At the DFT-r2SCAN level, a neutral Cd vacancy in MgCdGe2P4 [I-4] (Cd-rich) shows a unrelaxed formation energy of 3.73 eV.